Simulation summary

formula & symmetry & system & theory & calculated energy band gap [eV] \\
\hline
AgBr₃ (112̄0) & R3̄m & 4.2 Å slab & r²SCAN & 1.28 \\
RuSn₅Pb₃ & P6̄2m & - & HISS & 0.00 \\